Crystal  Symmetry  System  Functional  Remark  Result
formation of Zn(OH)(NH2)(H2O)2 and Zn(OH)2(H2O)2 from NH3 and Zn(OH)(OZn(OH)(H2O)2)(H2O)2 in aqueous solution  -  undissociated molecules at 1 mol/L in pure water, no explicit solvent  LC-ωPBE-D3(BJ)/SMD//B3LYP-D4  checked against only a few measurements  Gibbs energy of reaction at 25 °C 22.2 kJ/mol
clean TiN(100)  -  O atom (bonded to 2 O) of intact adsorbed O3, coverage 0.86 per nm²  r2SCAN on r2SCAN+rVV10 geometries  at best metastable, as a reacted form is lower  Bader charge of O (ground state) -0.04 e; Bader charge of O (with the core hole, counting its charge) -0.05 e; adsorbate's gain of Bader electrons with the core hole (which overstates the charge transfer) 0.90
wurtzite Al0.83Sc0.17N with Gd on 8.33% of the cation sites  -  stress-free, one quasi-random Al36Sc8Gd4N48 cell  LDA  -  longitudinal sound speed along c at open circuit 8.41 km/s
gas-phase DEA channel Y(NH2)2 + e⁻ → Y(NH2) + NH2⁻  -  -  B2GP-PLYP-D3(BJ)//ωB97X-D3(BJ)  not checked against measurements  thermochemical threshold energy at 0 K 3.00 eV
amorphous form of In2O3  -  O atom (bonded to 3 In at 2.03 to 2.11 Å), defect-free, quenched sample 4  LAK on r2SCAN geometries  such values missed their lab check; a learned potential made the glass  quadrupole coupling C_Q of ¹⁷O 2.66 MHz
freestanding Hf0.5Zr0.5O2 membrane with (110) faces and 6 cation layers, derived from the monoclinic P21/c polymorph  -  Hf and Zr in alternate planes, bare  one-shot HSE06 on r2SCAN+rVV10 orbitals and geometries  not checked against measurements; the k-mesh can miss a band edge  ionisation energy (mean of both faces) 6.75 eV; electron affinity (mean of both faces) 1.47 eV; calculated band gap (counting any surface states) 5.28 eV
gas-phase reaction GaMe2(iPr) → GaHMe2 + propene  -  -  r2SCAN-D4//PBE0-D3(BJ)  not checked against measurements  reaction enthalpy at 298 K 95.0 kJ/mol
In-Ga-O in the amorphous phase (In:Ga at. ratio 1:1)  -  O atom (bonded to 1 In and 3 Ga; 2.67 Å from the defect) at interstitial H (charge +1; as a hydroxyl; nearest metals Ga at 2.4 Å, Ga at 2.5 Å, In at 2.5 Å, In at 2.6 Å and Ga at 3.1 Å)  HSE06 on r2SCAN geometries  such values missed their lab check; a learned potential made the glass  quadrupole coupling C_Q of ¹⁷O 2.39 MHz
cobalt disilicide (CoSi2)  Fm-3m, #225  sodium dopant on a cobalt site  RPBE on r2SCAN geometries  not checked against measurements  solution energy (against bulk Na and bulk Co) 4.84 eV
silanol-terminated SiO2 (α-cristobalite, (101) face) with 4.9 single ≡Si–OH sites per nm²  -  surface O atom (bonded to H and Si, and to Hf of the adsorbate; 0.1 Å above the adsorbate-free surface's top heavy atom) beside the adsorbed product of the step Si-O-H* + HfCl4 → Si-O-HfCl3* + HCl (earlier: SiCl4 binds at O-H and loses Cl as HCl, then H2O replaces the grafted group's Cl with OH, releasing HCl (three times)), coverage 0.61 per nm²  HSE06 ΔSCF on r2SCAN+rVV10 geometries  its lab check passed, but had no case like this; the product may have lower forms  core-level O 1s binding energy (from the vacuum level of the adsorbate-free surface, calibrated to one measured line) 539.38 eV; core-level O 1s binding-energy shift (relative to the substrate's own line) 1.43 eV
a-Si3N4 with 4.3 NH2/nm² and 4.3 NH/nm²  -  reaction N-H* + Ru(tmm)(CO)3 → N-Ru(CO)3(tmm·H)* (Ru(tmm)(CO)3 = tricarbonyl(trimethylenemethane)ruthenium) at a full inhibitor layer of butanal (bound by butanal → C4H8O*; 0.9 per nm²), 1.16 nm² cell  r2SCAN+rVV10  not checked against measurements; from a constrained structure, not a true saddle; its edge-sharing tetrahedra may be unusually reactive; one patch of a glass that a learned potential made; the slab has a lower form; the true top may be higher  transition-state energy (relative to the separated reactants) 0.22 eV; activation barrier (from the adsorbed state) 0.98 eV; shift of the transition-state energy by the inhibitor (inhibited less uninhibited surface, each at its best site) -0.15 eV
surface-bound CH3CHCHC on silicon-terminated Mo3Si(110)  -  -  optB88-vdW//rev-vdW-DF2  the same calculation in rev-vdW-DF2 missed its lab check  formation energy (against CH4(g) and H2(g)) 3.47 eV
hydrolysis of the Si–Br bond in Si(SiH3)3–Br (a cluster model of halogen-etched silicon) in aqueous solution  -  3 further explicit waters, in pure water, associative path  ωB97M-V/SMD//B3LYP-D4  this method missed its lab check; rough, as its top isn't a saddle  Gibbs energy barrier at 25 °C (largest rise from the reactants or any minimum reached first) 22.1 kJ/mol; log10 of the Eyring rate per bond in s⁻¹ (25 °C, in pure water) 8.9
amorphous 2:1:1 indium-gallium-zinc oxide  -  In atom (bonded to 4 O; 3.79 Å from the defect) at an O vacancy (charge +2; the missing O was bonded to 2 In, 1 Ga and 1 Zn; nearest metals Zn at 2.2 Å, Ga at 2.4 Å, In at 2.4 Å, In at 2.6 Å and Zn at 3.5 Å)  HSE06 on r2SCAN geometries  such values missed their lab check, which had only other elements; a learned potential made the glass  quadrupole coupling C_Q of ¹¹⁵In -278 MHz
gas-phase reaction Ir(acac)(CO)2 + H2 → IrH(CO)2 + Hacac  -  acac: acetylacetonato  PBE0-D3(BJ)  not checked against measurements  reaction enthalpy at 298 K 175.6 kJ/mol; reaction entropy at 298 K and 1 bar 96 J/(mol K)
polar orthorhombic ZrO2 (space group 29) with cation-site Gd at 6.25% and compensating O vacancies on 1.56% of the O sublattice  -  (001) film at +1% biaxial strain, one quasi-random Zr30Gd2O63 cell  LDA  not checked against measurements  lattice constant a 5.268 Å; lattice constant b 5.093 Å; lattice constant c 5.038 Å